Computed values

| Formula | System | Functional | Remark | Infrared intensity I<sub>⊥</sub> (per cell, field perpendicular to the surface plane) [km/mol] |
|---|---|---|---|---|
| low-cristobalite SiO<sub>2</sub>(101) (single-silanol coverage: 4.9 nm⁻²) | band of the bend of OH bonded to Si (mixed with the Si-O stretch of OH bonded to Si; motion of the slab's own bonds; 3 modes per cell) at the reacting site before the step O-HfBr3* + H2O → O-HfBr2(OH)* + HBr (earlier: HfBr4 binds at O-H and loses Br as HBr), slab model with a cell area of 1.6 nm² | rev-vdW-DF2 | not checked against measurements; less sure, as it couples to atoms that were held | 180 |